Computed values

HSE06 predicts that BeCd4STe4 (space group Imm2, No. 44) (remark: doubtful: the cell and its end members may not have kept one structure) has a mixing energy relative to Be5STe4 and Cd5STe4 in the Imm2 structure of 65.73 meV per atom.